[r2SCAN meta-GGA] Al-doped Σ3 (112)[1-10] symmetric tilt grain boundary in bcc Mo, solute at the Mo site with the most free volume, 1 atom per 0.73 nm² (remark: this method missed its lab check): segregation energy relative to a substitutional site in bulk Mo (negative = favorable segregation) = 0.03 eV